First-principles data

crystal	symmetry	system	functional	remark	solution energy (Rh-rich, Cr from bulk Cr) [eV]	solution energy (Si-rich, Cr from bulk Cr) [eV]
rhodium silicide	Pnma, no. 62	Cr_Rh, Δμi ≤ 0 and vacancy E_f ≥ 0 as the only bounds on the rich limits, no limits from other compounds	RPBE on r²SCAN geometries	not checked against measurements	1.52	-0.06